We ran PBEsol+SOC on hcp cobalt metal (under uniaxial strain of -2% in the [1-100] direction) and found that its net magnetization is 1.57 Bohr magnetons per atom. As measured, unstrained Co (P63/mmc) has a saturation moment per atom of 1.7 μB (bulk).
When D022-type trinickel aluminide is calculated with HSE06 hybrid DFT, the calculated band gap Eg is 0.00 eV. Measurements on Ni3Al (Cu3Au type, Pm-3m) find a band gap of 0 eV (a metal, no gap).